Q: What does r²SCAN+rVV10 give for Mo3Se3S2Te (P1)?
A: The calculated band gap is 0.44 eV.

When unstrained InSe (γ, R3m) is measured, the band gap is 1.29 eV.
Q: What does B3LYP give for 3R-InSe (uniaxial [1-100] strain of +3%, laterally clamped)?
A: The calculated band gap is 1.07 eV.

Task: estimate the BEEF-vdW result for intermetallic VPd3Au2 (Cmmm) (remark: not the ground state).
Answer: calculated band gap 0.00 eV

Task: estimate the HSE06 hybrid DFT result for ordered In0.75Al0.25Sb (Amm2).
Answer: calculated band gap 0.69 eV